1. CaPbMg7Si7F48 (R3): DFT-r2SCAN crystallographic density Dx 3.37 g/cm^3, formation energy with respect to competing phases 18 meV/atom, cohesive energy of the solid 4.92 eV per atom
2. Ba3Pb2O3 (Cmcm): r2SCAN+rVV10 crystallographic density Dx 7.75 g/cm^3, formation energy with respect to competing phases 26 meV/atom, cohesive energy of the solid 4.78 eV per atom, density of states at the Fermi energy 0.15 per eV per atom